Simulation summary

MS2 predicts that a nanosheet of arsenic (As) has an EA of 3.7 eV.

PBE+D3(BJ) predicts that a nanosheet of AlBAs2 (on the lattice of AlBP2) has an EA of 3.3 eV.

r2SCAN+D3(BJ) predicts that a nanosheet of Zn2PBr (+0.75% uniaxial strain along a shortest lattice vector) (remark: doubtful) has an EA of 3.7 eV.

DFT (PBE) predicts that a nanosheet of Ga3TeS2 (+3% uniaxial strain in its plane, at right angles to a shortest lattice vector) has an EA of 4.2 eV.

DFT (PBEsol) gives a nanosheet of boron arsenide (BAs) an EA of 4.2 eV.

r2SCAN+SOC predicts that a nanosheet of ordered HfS1.5Se0.5 has an EA of 5.1 eV.

PW91 predicts that a nanosheet of germanium telluride (GeTe) has an EA of 3.4 eV.

HSE06 hybrid DFT gives a nanosheet of chromium oxybromide (CrOBr) an EA of 4.0 eV.

DFT-LDA predicts that a nanosheet of ordered W0.5Mo0.5S2 (+2% biaxial strain in its plane) has an EA of 4.7 eV.

HSE06@PBE predicts that a nanosheet of Ge3Si3P4As2 (remark: doubtful) has an EA of 3.6 eV.

DFT (PBE) gives a nanosheet of ordered GeS1.5Se0.5 (on the lattice of Sn2S3Se) (remark: doubtful) an EA of 5.9 eV.

PW91 gives a sheet of PtSe2 an EA of 4.4 eV.

HSE06@PBE gives a nanosheet of SnBrI (on the lattice of PbBrI) (remark: doubtful) an EA of 3.9 eV.

DFT (PBEsol) gives a sheet of PbSe an EA of 3.3 eV.

r2SCAN meta-GGA gives a nanosheet of tungsten disulfide (WS2) (+0.75% biaxial strain in its plane) an EA of 4.2 eV.

r2SCAN meta-GGA predicts that a nanosheet of SnBi2Te4 has an EA of 4.3 eV.

PBE0@PBE gives a nanosheet of GeSb2SeTe3 (+1.2% uniaxial strain in its plane, at right angles to a shortest lattice vector) (remark: doubtful) an EA of 4.7 eV.

r2SCAN meta-GGA predicts that a nanosheet of ordered W0.5Mo0.5Se2 (+2% biaxial strain in its plane) has an EA of 4.2 eV.

r2SCAN meta-GGA gives a sheet of BiInSe3 (+1.6% biaxial strain in its plane) (remark: doubtful) an EA of 5.1 eV.

DFT-LDA predicts that a nanosheet of molybdenum disulphide (MoS2) (+2% uniaxial strain along a shortest lattice vector) has an EA of 4.7 eV.

HSE06@PBE gives a nanosheet of gallium selenide (GaSe) (+1.2% biaxial strain in its plane) an EA of 3.5 eV.

DFT (PBEsol) predicts that a nanosheet of BaSb2Te4 has an EA of 4.6 eV.

HSE06@PBE predicts that a nanosheet of ordered Sn0.5Ge0.5S2 has an EA of 5.4 eV.

r2SCAN meta-GGA gives a sheet of GeBi2Te4 an EA of 4.1 eV.

HSE06@PBE gives a nanosheet of SnSb2Te4 (-1% biaxial strain in its plane) an EA of 3.8 eV.

DFT (PBEsol) predicts that a sheet of Sn2SSe has an EA of 3.5 eV.

RPBE+D3 predicts that a nanosheet of GeSSe (+0.8% biaxial strain in its plane) (remark: doubtful) has an EA of 5.5 eV.

SCAN gives a nanosheet of ordered In0.5Al0.25Ga0.25Se0.5Te0.5 (remark: doubtful) an EA of 4.5 eV.

DFT (PBEsol) predicts that a nanosheet of ZnGeCl6 (on the lattice of ZnGeBr6) has an EA of 5.6 eV.

DFT-LDA gives a sheet of BiSbSe2Te (+1.5% biaxial strain in its plane) an EA of 5.1 eV.

DFT (PBE) predicts that a sheet of Hf3Se5Te (+0.8% uniaxial strain along a shortest lattice vector) has an EA of 4.9 eV.

DFT (PBE) gives a sheet of Re2Se3S (-1.5% biaxial strain in its plane) (remark: doubtful) an EA of 3.8 eV.